r2SCAN gives ZnBiTe (space group Pmn21) an average volume per atom of 28 Å³ per atom.
HSE06 predicts that CsNaZnO₂ (space group C2/c, no. 15) has a lowest zone-center optical phonon frequency (negative if imaginary) of 54.29 cm^-1.
PET-OMAD-S (machine-learned potential) gives GePb₃C₃Sn (space group R3m, no. 160) a formation enthalpy of 1.1 eV per atom.
LDA predicts that V₃GaO₈ (space group Cm, no. 8) (-3.6% uniaxial strain along [010]) has a net magnetization of 0.2 μ_B/atom.
CAM-B3LYP predicts that LaSb₂O₄Br (space group P4/mmm, no. 123) has a calculated E_g (direct) of 5.177 eV.
r2SCAN+SOC gives hcp metallic silver an electronic density of states near the Fermi level (within about 0.4 eV) of 0.273 states/eV per atom.
AM05 predicts that inverse perovskite Sc₃InN has an electronic density of states near the Fermi level (within about 0.2 eV) of 0.464 states/eV per atom.
r2SCAN predicts that ordered In₀.₅Ga₀.₅As (space group Cm, no. 8) (+1.5% biaxial strain in the (001) plane, other dimensions held) has a calculated band gap E_g of 0.2 eV. In the lab, In0.5Ga0.5As (alloy, F-43m) shows a band gap of 0.72 eV (polycrystal, 300 K, direct, n = 5e16 to 2.5e18 cm-3, photoconductivity).
HSE06 predicts that GaAlSSe₂ (space group Cc, no. 9) has a shortest Al nearest-neighbour distance of 2.192 Å and a longest Al–neighbour distance in the first coordination sphere of 2.437 Å.
HSE06 predicts that KCdF₂Br (space group P4/mmm, no. 123) has an average volume per atom of 22 Å³ per atom.
r2SCAN gives Rb₂CuAgZn₂Se₄ (space group C2/m, no. 12) (-2.4% uniaxial strain along [100]) a strain energy per atom of 1.463 meV atom⁻¹ and a σ (uniaxial, tension positive) of -0.724 GPa.
r2SCAN predicts that Ba₂TaSnO₆ (space group P4/mmm, no. 123) (at 8 GPa) has a volume change of -6.041 %.